First-principles data

Formula	Space group	Case	Theory	Remark	Axial ⁹¹Zr hyperfine coupling b (A∥ = a + 2b) [MHz]
monoclinic ZrO2	P21/c	Nb on Zr's site, charge 0, spin 1/2, about C1 symmetry, nucleus: Zr with 7 O at 2.04 to 2.28 Å, 3.32 Å from the atom with the most spin	PBEsol on HSE06 geometries	hardly checked against measurements for such a metal; the isotropic part lacks core polarization	-0.41